* orthorhombic N5Ta3, chromium interstitial (Cr_i): HSE06 (remark: a lower state may be missing; less sure for a partly filled d or f shell; this method missed its lab check) transition level ε(+3/+2) measured from the VBM 0.86 eV, transition level ε(+3/+2) measured down from the CBM 1.41 eV, transition level ε(+2/+1) measured from the VBM 2.26 eV, transition level ε(+2/+1) measured down from the CBM 0.01 eV
* reaction Ru(C2H4)Cp(CO)2* → RuCp(CO)2* + C2H4* on Ru(0001): harmonic transition-state theory on optB88-vdW//rev-vdW-DF2 (remark: the same calculation in rev-vdW-DF2 missed its lab check on barriers; the barrier may be far too high, as the path may not begin at the reactant's lowest pose) log₁₀ of the forward rate constant k_f (s⁻¹) at 200 °C -1.0, log₁₀ of the forward rate constant k_f (s⁻¹) at 300 °C 1.3, log₁₀ of the forward rate constant k_f (s⁻¹) at 400 °C 2.9, 300 °C reverse rate constant per site at unit coverages, log10(k/s⁻¹) 1.4
* gas-phase dissociative electron attachment e⁻ + Ta(NtBu)(NEtMe)2 → Ta(NEtMe)2 + NtBu⁻: ωB97M-V//ωB97X-D3(BJ) (remark: not checked against measurements) thermochemical reaction threshold ΔE(0 K) 5.53 eV
* CuAu-I ordered InGaAs2 [P-4m2], vacancy of Ga, net spin 1 μB at charge -2 and 0 μB at charge -3: HISS (remark: such values missed their lab check) full width at half maximum of the emission band at 0 K for hole capture at charge -3 0.08 eV
* Hf0.5Zr0.5O2 with the monoclinic P21/c structure and 6.25% cationic substitution by Ti, polar-phase (111) in-plane lattice, ε_∥ = -2%, this phase in its lowest-energy epitaxial orientation, single quasirandom Hf15Zr15Ti2O64 supercell: r²SCAN+rVV10 (remark: the monoclinic phase is strongly distorted) ECN(O) 3.2, mean bond length at O sites 2.105 angstrom
* gallium zinc oxide (amorphous, 5 Ga per 1 Zn), O atom (bonded to 4 Ga; 3.92 Å from the defect) at interstitial H (charge -1; as H on metal; nearest metals Ga at 1.7 Å, Ga at 2.0 Å, Ga at 2.5 Å, Zn at 2.9 Å and Ga at 3.1 Å): r2SCAN (remark: such values missed their lab check; a learned potential made the glass; usually not the lowest form at this charge) ¹⁷O quadrupolar coupling constant C_Q 3.44 MHz, asymmetry parameter η of the electric field gradient tensor 0.38
* Hf0.5Zr0.5O2 in the monoclinic P21/c phase with cation-site fractions of 6.25% La and 3.12% Ti and a compensating O-site vacancy fraction of 1.56%, cell and ions relaxed to zero stress, single Zr15Hf14La2TiO63 SQS cell: PBEsol (remark: not checked against measurements) relative energy with respect to the ferroelectric Pca2_1 phase -34.0 meV per formula unit
* bare Pt(111) surface, ordered monolayer of the thiol C4H10S (R-SH → RS* + ½ H2, R = butyl), grafting density 3.75 molecules/nm², 1 per simulation cell: BEEF-vdW on rev-vdW-DF2 geometries (remark: this kind of calculation missed its lab check; such changes were mostly too negative) work-function modification Δϕ due to the coating -1.92 eV
* cubic Rh [Fm-3m], free-standing (110) nanofilm (thickness 0.67 nm), 5 atomic layers thick, top surface covered by an ordered hydrogen overlayer at 9.8 atoms nm⁻², T = 300 K, current ∥ [001]: PBEsol on rescaled r²SCAN geometries (remark: not checked against measurements; functionals differ widely on its moments) conductance per unit width in the ballistic limit (Fermi energy shifted by -0.2 eV) 9.48 G₀/nm, conductance per unit width in the ballistic limit (Fermi energy shifted by -0.1 eV) 9.04 G₀/nm, conductance per unit width in the ballistic limit (Fermi energy shifted by +0.1 eV) 12.0 G₀/nm, conductance per unit width in the ballistic limit (Fermi energy shifted by +0.2 eV) 12.7 G₀/nm
* an adlayer of atomic N on Ir(211), 1.09 nm² cell: rev-vdW-DF2 work function Φ at 0.9 nm⁻² 5.69 eV, layer-averaged Bader charge of the adsorbates at a surface density of 0.9 nm⁻² -0.68 e, work function Φ at 3.7 nm⁻² 6.01 eV, layer-averaged Bader charge of the adsorbates at a surface density of 3.7 nm⁻² -0.68 e, work function Φ at 5.5 nm⁻² 6.00 eV, layer-averaged Bader charge of the adsorbates at a surface density of 5.5 nm⁻² -0.70 e
* Yb-doped tetragonal (P42/nmc) Hf0.5Zr0.5O2 with Yb on 18.8% of cation sites and compensating vacancies on 4.69% of O sites, cell and ions relaxed to zero stress, single Hf13Zr13Yb6O61 SQS cell: PBEsol (remark: not checked against measurements; the tetragonal cell is distorted, and is tetragonal only on average; nearer to cubic than to tetragonal) direction-averaged optical permittivity 5.14
* clean NiAl(110), surface Al atom (bonded to 6 Ni and 2 Al, and to Cl of the adsorbate; 0.2 Å above the adsorbate-free surface's top heavy atom; one of 2 alike) beside intact adsorbed GaCl3, θ = 1.08 nm⁻²: r²SCAN+rVV10 (remark: at best metastable, as a reacted form is lower) shortest Al–Ni bond length 2.50 angstrom, d_max(Al–Ni) 2.68 angstrom, d_min(Al–Al) 2.89 angstrom, max. Al-Al bond distance 2.90 angstrom, distance from surface Al to the bonded Cl atom of the adsorbate 2.36 angstrom
* diamond cubic Si [Fd-3m], vacancy of Si next to a vacancy of Si, charge -1, spin 1/2, about Cs symmetry, nucleus: Si with 4 Si at 2.35 to 2.37 Å, 8.86 Å from the atom with the most spin, mean of 2 alike: PBEsol on HSE06 geometries (remark: the ground state is unsure; may not be the lowest state of this charge; another electronic state than HSE06's; may be spin-contaminated; not the lowest state that a search found; the isotropic part lacks core polarization) isotropic hyperfine interaction with the ²⁹Si nucleus 0.97 MHz, ²⁹Si anisotropic hyperfine parameter b (with A∥ = a + 2b) 0.13 MHz
* free-standing Hf0.5Zr0.5O2 slab (parent phase: polar orthorhombic Pca21, orientation: (001), cation layers: 6), polar axis c, Hf and Zr in alternate planes, in-plane lattice relaxed, with areas as cut, with 1 × (OH⁻ added on the positive face and H⁺ added on the negative face) per 26 Å² cell: HSE06 on r²SCAN+rVV10 geometries (remark: this method missed its lab check; sensitive to the arrangement of H; the k-mesh can miss a band edge) bulk-referenced IP on the positive side of the polarization 7.54 eV, bulk-based ionization potential (IP) of the negative polar face 7.29 eV
* Cu(111) with adsorbed Si3H8 and no other surface species or termination layer, associative (non-dissociative) adsorption at 1.14 nm⁻²: r²SCAN+rVV10 (remark: this method missed its lab check; partly dissociated, with a bond stretched by over 18%) adsorbate binding energy E_b (more negative = stronger binding) -2.05 eV
* aqueous [VF5(H2O)], octahedral, singlet: ωB97M-V/SMD//B3LYP-D4 with no outer waters HOMO eigenvalue -13.131 eV, LUMO level (possibly a diffuse orbital) -3.095 eV, solvation energy ΔE_solv in implicit solvent -44.6 kJ/mol, molecular dipole moment 5.95 D